Calculated properties

Q: What does DFT (PBEsol) give for CuGeSiTa in P4/nmm, #129?
A: The elastic tensor component C33 is 261.1 GPa, the elastic tensor component C44 is 97.46 GPa, the Poisson's ratio (Hill) is 0.270, the speed of sound (longitudinal, polycrystalline) is 5.448 km s⁻¹, the transverse sound velocity v_t of the polycrystalline aggregate is 3.061 km s⁻¹ and the Debye temperature derived from elastic moduli is 417.8 K.

Q: What does r2SCAN+D3(BJ) give for Zn3Ga3Te2SeI3 in P31m?
A: The formation energy per atom is -0.53 eV per atom.